Calculated properties

## La-Sc-Pt-Ga compound La2ScPt4Ga3 [P-4m2]
r2SCAN results
states at Fermi level with spin-orbit coupling: 0.58 per eV per atom

## Sr-Sc-Sn compound SrScSn [P4/nmm]
r2SCAN results
states at Fermi level with spin-orbit coupling: 0.15 per eV per atom